{"compound": "AlHf₂Be₂Sb", "space_group": "P6̄m2", "method": "PET-OMAD-S (machine-learned potential)", "lowest zone-center optical phonon frequency (negative if imaginary) [cm⁻¹]": 122.9}